According to HSE06, monoclinic ordered Mg₀.₇₅Zn₀.₂₅O (space group C2/m) has a V/N of 11.1 Å³ per atom.
According to r2SCAN+U, triclinic Ca₃Ni₂VP₆O₂₁ (space group P1̄) has a V/N of 11.4 Å³ per atom.
At the r²SCAN level, orthorhombic Ti₂ZrSc₂N₅ (space group Immm) (non-spin-polarized) shows a V/N of 10.7 Å³ per atom.
According to r²SCAN, cubic GaNiTa (space group F4̄3m) has a V/N of 15.4 Å³ per atom.